DFT results

| compound | space group | functional | calculated band gap [eV] |
|---|---|---|---|
| ScOCl | P4/nmm | DFT-HSE06 | 5.67 |
| rhombohedral MgInBr<sub>3</sub> | R-3 | optB86b-vdW | 2.69 |
| rhombohedral ScGaF<sub>6</sub> | R-3 | DFT-HSE06 | 9.23 |
| Sn4Po3Te | Pm-3m | DFT-HSE06 | 0.00 |